First-principles data

According to GGA-PBEsol, Sc$_{Ba}$ in ordered Ba$_{0.5}$Ca$_{0.5}$O (Pnma) (1/8 substitution) (remark: doubtful: the moment doesn't fit the electron count, so bands are partly filled on this k-mesh) has a net spin moment of the cell of 0.704 μB and a largest spin moment on one atom of 0.044 μB.

According to r²SCAN, Va$_{Al}^{0}$ (site 1 of 3) in InGa$_4$Al$_3$N$_8$ (P3m1) (simulation box of 48 atoms) has a net spin moment of the cell of 2.909 μB and a largest spin moment on one atom of 0.494 μB.

According to GGA-PBEsol, As$_{Ni}$ in 2H-barium nickelate (1/6 substitution) has a net spin moment of the cell of 1 μB and a largest spin moment on one atom of 0.298 μB.

At the rev-vdW-DF2 level, Sn$_{Al}$ (site 2 of 2) in ordered In$_{0.75}$Al$_{0.25}$N (P3m1) (25% Sn-doped) (remark: doubtful) shows a net spin moment of the cell of 0.115 μB and a largest spin moment on one atom of 0.033 μB.

At the HISS level, Cs$_{K}$ in potassium hexafluoroiridate(IV) (K$_2$IrF$_6$) (P$\bar{3}$m1) (1/6 substitution) shows a net spin moment of the cell of 3 μB.

According to r2SCAN+D3(BJ), Va$_{Ga}^{0}$ (site 4 of 6) in Ga$_3$NPAs (P3m1) (simulation box of 36 atoms) (remark: doubtful) has a net spin moment of the cell of 1 μB.

At the HSE level, Hf$_{Mg}$ in cubic spinel MgV$_2$O$_4$ (1/4 substitution) (remark: not the ground state) shows a net spin moment of the cell of 18 μB and a largest spin moment on one atom of 2.299 μB.

At the GAM level, Se substituting for Cl (next to 2 Mn) in Fr2MnCl4 (I4/mmm) (1 in 16) (remark: doubtful) shows a net spin moment of the cell of 0.477 μB and a largest spin moment on one atom of 4.503 μB.

At the HSE level, H$_{i}^{0}$ in CuIn$_4$AlO$_8$ (F$\bar{4}$3m) (simulation box of 28 atoms) shows a net spin moment of the cell of 0.012 μB and a largest spin moment on one atom of 0.001 μB.

According to GGA-PBEsol, Va$_{O}^{0}$ (site 3 of 3) in FeTeO$_3$F (P2$_1$/c) (simulation box of 48 atoms) (remark: not the ground state) has a net spin moment of the cell of 38 μB and a largest spin moment on one atom of 3.850 μB.

At the PBEsol+SOC level, Mn$_{Mg}$ (3-fold site) in hexagonal magnesium boron nitride (1/24 substitution) shows a net spin moment of the cell of 4.935 μB, a largest spin moment on one atom of 4.094 μB and a largest orbital moment on one atom, in size of 0.038 μB.

According to r2SCAN+rVV10, Ni substituting for Ca in K2NiF4-type Ca2SiO4 (I4/mmm) (10% Ni) has a net spin moment of the cell of 2 μB and a largest spin moment on one atom of 1.676 μB.

According to AK13, F$_{O}$ (1-fold site) in vanadyl molybdate (VMoO$_5$) (P4/n) (5% F-doped) has a net spin moment of the cell of 5 μB and a largest spin moment on one atom of 1.859 μB.

At the mBEEF level, Li$_{i}^{0}$ in CoBiAsO$_5$ (P$\bar{1}$) (simulation box of 32 atoms) shows a net spin moment of the cell of 11 μB and a largest spin moment on one atom of 2.677 μB.

At the r²SCAN level, Va$_{In}^{0}$ in mercury indium sulfide (HgIn$_2$S$_4$) (I4$_1$/amd) (simulation box of 28 atoms) shows a net spin moment of the cell of 3 μB and a largest spin moment on one atom of 0.391 μB.

At the GGA-PBEsol level, a neutral O vacancy in ScMnAsO (P4/nmm) (32-atom cell) (remark: doubtful) shows a net spin moment of the cell of 12.92 μB.

According to r2SCAN+rVV10, Al$_{Pb}$ in Sr$_2$CaPbS$_4$ (P2/m) (16.7% Al-doped) has a net spin moment of the cell of 1 μB and a largest spin moment on one atom of 0.440 μB.

According to GGA-PBEsol, Lu$_{Zr}$ in zirconium dioxide (ZrO$_2$) (P4$_2$/nmc) (1/8 substitution) has a net spin moment of the cell of 0.906 μB and a largest spin moment on one atom of 0.053 μB.

At the HSE level, Va$_{Co}^{0}$ in YMnCo$_4$ (F$\bar{4}$3m) (simulation box of 24 atoms) (remark: doubtful) shows a net spin moment of the cell of 41.8 μB.

According to r2SCAN+D3(BJ), Sn$_{In}$ (site 6 of 6) in In$_6$Te$_2$Se$_3$S (P3m1) (1/18 substitution) (remark: doubtful) has a net spin moment of the cell of 0.375 μB and a largest spin moment on one atom of 0.059 μB.

According to optPBE-vdW, Zr$_{i}^{0}$ in Zr$_2$N$_2$O (I4/mmm) (simulation box of 25 atoms) (remark: doubtful: the moment doesn't fit the electron count, so bands are partly filled on this k-mesh) has a net spin moment of the cell of 1.778 μB and a largest spin moment on one atom of 0.675 μB.

At the r2SCAN+rVV10 level, Hg substituting for In in In2Si2O7 (C2/m) (1 in 6) shows a net spin moment of the cell of 1 μB and a largest spin moment on one atom of 0.213 μB.

At the DFT-LDA level, vanadium incorporated on the copper sublattice in rhombohedral beta-CuCNS (25% V-doped) shows a net spin moment of the cell of 4 μB and a largest spin moment on one atom of 3.381 μB.

According to r2SCAN+rVV10, a Co atom occupying a Mn lattice site in tetragonal Rb₃MnH₅ (I4/mcm) (1/4 substitution) (remark: not the ground state) has a net spin moment of the cell of 18 μB and a largest spin moment on one atom of 3.673 μB.

According to GGA-PBEsol, neutral interstitial O in triclinic W₂CrTeO₁₂ (P1) (32-atom simulation cell) (remark: doubtful: the cell isn't fully relaxed) has a net spin moment of the cell of 2 μB and a largest spin moment on one atom of 0.697 μB.

At the GGA-PBEsol level, Va$_{Cd}^{0}$ (site 2 of 5) in Cd$_5$ZnS$_3$Se$_3$ (P3m1) (simulation box of 36 atoms) (remark: doubtful) shows a net spin moment of the cell of 0.426 μB and a largest spin moment on one atom of 0.069 μB.

At the DFT-LDA level, Fe$_{Ru}$ (site 3 of 3) in Ru$_5$NiAl$_6$ (P4/mmm) (1/20 substitution) (remark: doubtful) shows a net spin moment of the cell of 1.889 μB.

At the WC level, Nb$_{In}$ in wolframite indium tantalate (1/4 substitution) shows a net spin moment of the cell of 2.002 μB and a largest spin moment on one atom of 1.206 μB.

At the r²SCAN level, Al$_{Pt}$ (next to 6 S) in a sheet of Pt$_3$SeS$_5$ (1/9 substitution) shows a net spin moment of the cell of 1 μB and a largest spin moment on one atom of 0.182 μB.

At the r²SCAN level, O$_{Cl}$ in cesium sodium bismuth chloride (Cs$_2$NaBiCl$_6$) (Fm$\bar{3}$m) (1/18 substitution) shows a net spin moment of the cell of 1 μB and a largest spin moment on one atom of 0.344 μB.

At the GGA-PBEsol level, Va$_{Cu}^{0}$ in PdNiCu (I4mm) (simulation box of 27 atoms) (remark: doubtful) shows a net spin moment of the cell of 6.562 μB.

According to r2SCAN-L, As$_{O}$ (next to 4 Ca) in cubic pyrochlore calcium pyrotantalate (1/28 substitution) has a net spin moment of the cell of 1 μB and a largest spin moment on one atom of 0.359 μB.